Computed values

Formula & Symmetry & Case & Method & Remark & Substitution energy [eV] \\
\hline
GeIrMgRu & F$\bar{4}$3m & point defect $\mathrm{Sn_{Mg}}$, 1 of 8 replaced & TM & doubtful: it includes the strain energy of another functional's geometry & 0.02 \\
Ba2GeSe4 & P21/m & P substituting for Se (site 2 of 3), 1 in 16 & LDA & doubtful: it includes the strain energy of another functional's geometry & 2.32 \\